Computed values

r2SCAN meta-GGA gives ScAl2N3 (P3m1) a formation energy from the elements of -1.63 eV/atom. DFT-LDA gives VSi3 (I4/mmm) a formation energy from the elements of 0.04 eV/atom. DFT (PBEsol) gives Heusler HfCu2Al (Fm-3m) a formation energy from the elements of -0.35 eV/atom. PBEsol+SOC gives Zr2TaC3 (P-3m1) (remark: doubtful: it includes the strain energy of another functional's geometry) a formation energy from the elements of -0.87 eV/atom. DFT (PBEsol) predicts that B2NP (P3m1) has a formation energy from the elements of -0.34 eV/atom. DFT (PBEsol) gives TaTiSi (P3m1) a formation energy from the elements of -0.12 eV/atom. optB88-vdW predicts that RuAlN2 (P-4m2) (remark: doubtful: it includes the strain energy of another functional's geometry) has a formation energy from the elements of -0.46 eV/atom. PET-OMat-S (machine-learned potential) gives CaMg2P2 (P-3m1) a formation energy from the elements of -0.97 eV/atom.